Computed values

Crystal  System  Functional  Re(center)–H(ligand) distance [Å]  Smallest ∠(H–Re–H) [°]  Largest H–Re–H bond angle [°]
gaseous ReH4⁻  quintet, anion of: rhenium tetrahydride  ωB97X-D3(BJ)  1.774  92  155